DFT results

Within r2SCAN, LiEr₃Ir₂ in #164 is found to have a V/N of 19.7 A^3/atom.
Within r2SCAN, hexagonal antiperovskite NaBa₃N is found to have a V/N of 43.9 A^3/atom.